Measurements on Cl2 (orthorhombic, Cmce) find a density of 2030 kg/m³, or 2.03 g/cm³.
Task: estimate the HSE06+D3 result for orthorhombic Cl in Fmmm.
Answer: mass density 1.732 g/cm^3, mean nearest-neighbour distance 1.968 Å, lattice parameter a 4.268 Å, length of lattice vector b 6.848 Å, c 9.303 Å and mean radius of the first coordination shell around the chlorine site 1.968 Å